an isolated pair of neutral Tc and Re atoms, lowest electronic state found, relative to the separate atoms | scalar-relativistic CCSD(T) (remark: not checked against measurements; lacks spin-orbit coupling, which matters here; less sure, as one determinant describes the pair poorly) | interatomic potential at 1.2 Å: 80.31 eV | interatomic potential at 1.6 Å: 5.776 eV
rutile GeO2 (space group P4_2/mnm), Cd-on-Ge substitution | hybrid DFT (HSE06) | closest cadmium–oxygen distance, charge state 0: 2.03 Å | Cd dopant offset from the lattice site at q = 0: 0.00 Å | closest cadmium–oxygen distance, charge state -1: 2.07 Å | Cd dopant offset from the lattice site at q = -1: 0.00 Å | closest cadmium–oxygen distance, charge state -2: 2.10 Å | Cd dopant offset from the lattice site at q = -2: 0.00 Å
a-In–Ga–Zn–O with cation ratio In:Ga:Zn = 10:1:1, O atom (of a hydroxyl; neighbours Ga at 1.86 Å (which has 5 O), In at 2.24 Å (6 O); H at 0.996 Å; 1.0 Å from the defect) at interstitial H (charge +1; as a hydroxyl; nearest metals Ga at 2.4 Å, In at 2.6 Å, In at 2.8 Å, In at 2.9 Å and Zn at 3.2 Å) | LAK with a full core hole on r2SCAN geometries (remark: such values missed their lab check; a learned potential made the glass; includes a lasting rearrangement of the glass) | O K-edge XAS onset shift vs. the same atom in the defect-free structure: 2.34 eV | defect-induced shift of the same atom's O K-edge absorption centroid: 0.94 eV
oxygen vacancy in amorphous indium–zinc oxide (In:Zn atomic ratio 2:1), 6-site average, 3 In + 1 Zn around O | hybrid DFT (HSE06) (remark: a learned potential made the glass; not checked against measurements) | lowest one-hop vacancy diffusion barrier, q = +2: 0.72 eV
a-SiO2 (4.1 OH/nm²), reaction O-H* + O-Sn(iPr)(NMe2)2* → (O)2Sn(iPr)(NMe2)* + HNMe2 (later ligand exchange; following O-H* + Sn(iPr)(NMe2)3 → O-Sn(iPr)(NMe2)2* + HNMe2; the grafted Sn is bonded to one O of the surface), 1.45 nm² supercell | HSE06-D3(BJ)//r2SCAN+rVV10 with a ωB97M-V cluster correction (remark: not checked against measurements; may be largely strain; one patch of a glass that a learned potential made) | ΔE_rxn (to separated products): 0.45 eV | reaction energy with the products still adsorbed: -0.27 eV | energy change on desorption of the product molecule (adsorbed → gas): 0.73 eV
amorphous In-Zn oxide (In:Zn = 1:5), 78 O atoms, defect-free, quenched sample 6 | DFT (r2SCAN) (remark: not checked against measurements; a learned potential made the glass) | site-to-site standard deviation of the initial-state oxygen 1s core-level shift: 0.29 eV | lowest initial-state O 1s BE shift relative to the site average: -0.68 eV | maximum initial-state O 1s CLS (site BE minus the atoms' mean BE): 0.56 eV
monoclinic ZrO2, defect pair of a C-on-O substitution and a C-on-O substitution, q = +1, 3-coordinate O site, point group C1 | RPBE at r2SCAN's lattice | carbon–carbon bond distance in the defect centre: 1.304 Å
prereactive complex in the gas-phase abstraction reaction of MoCl4 with GeH3 forming MoCl3 and GeH3Cl, spin multiplicity 4 | ωB97X-D3(BJ) | entropy with respect to the infinitely separated reactants (298 K, 1 bar): -149.7 J/(mol K) | length of the additional Mo-Ge bond between the two reactants: 2.78 Å | Mo-Ge Mayer bond order (extra bond between the reactants): 0.47 | sum of Hirshfeld atomic charges Σq over the fragment from reactant 1: -0.12 e | sum of atomic spin populations over the first reactant: 2.49
C (space group Fd-3m), defect pair of substitutional S and the H interstitial, net spin moment: 0 μB for charge +1, 1 μB for charge 0 | r2SCAN + one-dimensional multiphonon theory with HSE06 coupling (remark: the carrier changes its orbital on the way; from an extrapolated curve; other routes probably dominate; such values missed their lab check badly, and real capture can be far faster) | electron capture cross-section σn at room temperature via direct multiphonon emission, defect charge q = +1 before capture: 6.1e-16 cm²
ordered Hf0.5Zr0.5O2 (space group Pc), defect pair of a N-on-O substitution and an Y-on-Zr substitution, polar orthorhombic phase, Hf and Zr in alternate (001) planes, charge +1, spin 1/2, on the O site with 2 Hf and 1 Zr at a mean 2.11 Å, about C1 symmetry, nucleus: O with 2 Hf at 2.06 to 2.24 Å, 1 Zr at 2.15 Å and 1 Y at 2.34 Å, 2.77 Å from the atom with the most spin | r2SCAN on HSE06 geometries (remark: in a test radical the isotropic part was over 25% off the all-electron value) | isotropic hyperfine parameter a for ¹⁷O: -3.35 MHz | axial component of the ¹⁷O hyperfine tensor, (A∥ − A_iso)/2: -2.26 MHz
O-adsorbed InP(110) (θ = 12.2 O/nm², initially adsorbate-free surface), reaction H2O(g) → O(surface) + H2(g), 1.47 nm² surface cell | RPBE//r2SCAN+rVV10 (remark: r2SCAN+rVV10 missed its lab check on metals; a rebuilt layer, which a real surface needn't reach) | mean reaction energy between zero coverage and this coverage: -0.24 eV
monoclinic Ga2O3, defect pair of a Ge-on-Ga substitution and a Mg-on-Ga substitution, lowest-energy configuration for each charge state | hybrid DFT (HSE06) (remark: the supercell may bias an open shell's anisotropy; not checked against measurements) | ΔE_form at ε_vol = -1.5% (hydrostatic), q = +1, EF at VBM: 57 meV | ΔE_form at ε_vol = +1.5% (hydrostatic), q = +1, EF at VBM: -60 meV | change in defect formation energy at -2% biaxial strain in the (001) plane for charge state +1, with the Fermi level at the VBM: 225 meV | change in defect formation energy at +2% biaxial strain in the (001) plane for charge state +1, with the Fermi level at the VBM: -167 meV | change in defect formation energy at -1% strain under uniaxial stress along [100], charge state +1, Fermi level at the VBM: 62 meV | change in defect formation energy at +1% strain under uniaxial stress along [100], charge state +1, Fermi level at the VBM: -62 meV